Simulation summary

Cu$_4$Mo$_5$O$_{17}$ (P$\bar{1}$) by r²SCAN -> highest infrared-active longitudinal optical mode frequency 904 cm⁻¹